Within DFT-r2SCAN, Ru1 Si1 [#221] (in shear on (001) along [100], other stresses relaxed) (remark: not checked against measurements; approximate; only a few wavevectors were tested) is found to have a Cauchy stress at the first lattice instability (soft-phonon type) of 10.8 GPa and a shear strain (engineering) at the first loss of stability of 10.8 %.